Within r²SCAN+rVV10, the reaction NH3(g) → NH2* + H* (dissociative adsorption; NH2 goes to the Ga atom and H to the N atom) at two bonded surface atoms (bare Ga and bare N) on clean GaN(10-10) under +3.0% biaxial strain (1.40 nm² simulation cell) is found to have a length of the new N-Ga bond in the product of 1.86 Å and a length of the new H-N bond in the product of 1.02 Å.
Within r²SCAN+rVV10, polar orthorhombic (Pca21) Hf0.5Zr0.5O2 with N on 3.12% of the anion sites and compensating vacancies on 1.56% of the O sites (stress-free, one quasi-random Hf16Zr16O61N2 cell, single domain, axis 1 the long one and 3 along the polarization as counted from fluorite) (remark: not checked against measurements) is found to have a piezoelectric constant d33 of -1.5 pm/V, a piezoelectric constant d31 of -1.9 pm/V, a piezoelectric constant d32 of -2.4 pm/V, a piezoelectric constant d15 of -1.9 pm/V, a piezoelectric constant d24 of 7.5 pm/V and a piezoelectric constant d33,f of a clamped film (along c) of -2.88 pm/V.
Within rev-vdW-DF2//r²SCAN+rVV10, the reaction SiMe2(NMe2)2 → SiMe2(NMe2)* + NMe2* (SiMe2(NMe2)2 = bis(dimethylamino)dimethylsilane) on clean Pt(111) surface (1.07 nm² periodic slab model) (remark: r2SCAN+rVV10 missed its lab check on barriers; its electronic state is in doubt) is found to have an activation barrier (from the adsorbed state) of 0.99 eV and a transition-state energy (relative to the separated reactants) of -0.59 eV.
Within HSE06-D3(BJ)//r²SCAN+rVV10 with a ωB97M-V cluster correction, the reaction N-H* + SiH2Cl2 → N-SiHCl2* + H2 (first ligand exchange) on β-Si3N4(0001) slab with 6.0 NH2 and 6.0 NH surface sites per nm² (computational cell spanning 1.50 nm^2) (remark: r2SCAN+rVV10 missed its lab check on barriers; other bonds change too) is found to have an activation barrier (from the adsorbed state) of 1.41 eV, a transition-state energy (relative to the separated reactants) of 0.76 eV, a reverse barrier (from the adsorbed products) of 1.90 eV and an overall barrier (largest rise from any state to a later one, desorption included) of 1.41 eV.